Calculated properties

* Y4SbTe3 in Pm-3m: r²SCAN+rVV10 second-order elastic constant C11 173 GPa, second-order elastic constant C12 16.5 GPa, second-order elastic constant C44 17.2 GPa
* Rb3Tm(BO3)2 in P-3m1: r²SCAN shifted to the HSE06 gap (remark: 4f levels left out) photon energy at which the direct absorption coefficient reaches 1 μm⁻¹ 5.41 eV, theoretical absorption onset relative to the band gap 1.06 eV, photon energy at which the direct absorption coefficient reaches 10 μm⁻¹ 7.76 eV, absorption coefficient at 589 nm from direct transitions 0.00 per μm, ideal solar cell efficiency η (thickness L = 0.5 μm, direct absorption) 0.0 %